Simulation summary

DD-PBE0 on HSE06 geometries run on wurtzite gallium nitride [P63mc], N–Sc complex (N_i–Sc_Ga), charge 0, spin 1/2, about C1 symmetry, nucleus: Ga with 4 N at 1.84 to 1.93 Å, 1.84 Å from the atom with the most spin finished: ⁶⁹Ga quadrupole coupling constant = 10.9 MHz, local spin population from Voronoi analysis = 0.000 electrons